Simulation summary

r²SCAN+rVV10 predicts that tetragonal CsAuTlIn3 intermetallic (space group No. 129) has a magnetization M of 0.00 μB per atom. r²SCAN+rVV10 predicts that CrTaO4 (space group I41md) has a magnetization M of 0.00 μB per atom. r²SCAN+rVV10 predicts that ZrSiSe (space group I4/mmm) has a magnetization M of 0.00 μB per atom. r²SCAN+rVV10 gives monoclinic lutetium copper sulfide LuCuS2 (space group No. 12) a magnetization M of 0.00 μB per atom. DFT-HSE06 predicts that hexagonal zinc iron indium oxide Zn2FeInO5 (space group No. 194) has a magnetization M of 0.00 μB per atom. DFT-HSE06 predicts that LiAgBeGeS4 (space group Pc) has a magnetization M of 0.00 μB per atom. DFT-r2SCAN gives cubic TlLaCu6Al8O24 (space group No. 200) a magnetization M of 0.00 μB per atom. DFT-r2SCAN predicts that hexagonal NbPtAl intermetallic (space group No. 194) has a magnetization M of 0.00 μB per atom. DFT-r2SCAN predicts that tetragonal Hf2CN (space group No. 141) has a magnetization M of 0.00 μB per atom. r²SCAN+rVV10 gives monoclinic BiSc3Ge6Se12 (space group No. 12) a magnetization M of 0.00 μB per atom. DFT-r2SCAN predicts that triclinic barium gallium zirconium oxide BaGa2ZrO6 (space group No. 2) has a magnetization M of 0.00 μB per atom. r²SCAN+rVV10 predicts that trigonal zirconium titanium carbide ZrTi2C3 (space group No. 164) has a magnetization M of 0.00 μB per atom. DFT-r2SCAN predicts that tetragonal YPd5Cd2 intermetallic (space group No. 139) has a magnetization M of 0.00 μB per atom. DFT-r2SCAN predicts that trigonal lutetium tantalum carbide Lu6Ta3C8 (space group No. 162) (remark: the magnetic order is undecided) has a magnetization M of 0.05 μB per atom. r²SCAN+U+rVV10 gives orthorhombic barium nickel cobalt oxide BaNi3Co2O10 (space group No. 63) a magnetization M of 0.00 μB per atom. DFT-r2SCAN predicts that tetragonal ZrZnAl2 intermetallic (space group No. 123) has a magnetization M of 0.00 μB per atom. r²SCAN+rVV10 gives orthorhombic holmium erbium iron boride HoErFeB6 (space group No. 55) (remark: 4f moments left out) a magnetization M of 0.00 μB per atom. DFT-r2SCAN gives tetragonal manganese aluminum silicide Mn2Al2Si (space group No. 129) a magnetization M of 0.99 μB per atom. DFT-r2SCAN predicts that hexagonal Mg2Ni3Pt intermetallic (space group No. 194) (remark: the magnetic order is undecided) has a magnetization M of 0.00 μB per atom. DFT-r2SCAN predicts that tetragonal SbBO4 (space group No. 141) has a magnetization M of 0.00 μB per atom. r²SCAN+D4 gives LuCl2 (space group P63/mmc) a magnetization M of 0.00 μB per atom. DFT-r2SCAN predicts that trigonal zinc indium telluride Zn5InTe6 (space group No. 156) has a magnetization M of 0.00 μB per atom. DFT-r2SCAN gives tetragonal AgCu2PSe4 (space group No. 121) a magnetization M of 0.00 μB per atom. r²SCAN+rVV10 predicts that RbClO4 (space group P21/m) has a magnetization M of 0.00 μB per atom. DFT-r2SCAN predicts that tetragonal NaMg4Nb4WRu2 (space group No. 123) has a magnetization M of 0.00 μB per atom. DFT-r2SCAN predicts that tetragonal Lu3Y4Pd4 intermetallic (space group No. 127) (remark: the magnetic order is undecided) has a magnetization M of 0.23 μB per atom. DFT-r2SCAN predicts that Ti2IrIn (space group I4/mmm) (remark: the magnetic order is undecided) has a magnetization M of 0.00 μB per atom. DFT-r2SCAN gives cubic cerium nickel antimonide Ce4NiSb4 (space group No. 215) (remark: the magnetic order is undecided) a magnetization M of 0.43 μB per atom. DFT-r2SCAN predicts that hexagonal lithium barium arsenide LiBaAs (space group No. 187) has a magnetization M of 0.00 μB per atom. DFT-r2SCAN gives tetragonal Nb5Ge3B (space group No. 140) a magnetization M of 0.00 μB per atom. PBE0 gives CaAl2ThO6 (space group Pmn21) a magnetization M of 0.00 μB per atom. r²SCAN+rVV10 predicts that Cs5Y4O8 (space group R-3m) (remark: the magnetic order is undecided) has a magnetization M of 0.03 μB per atom.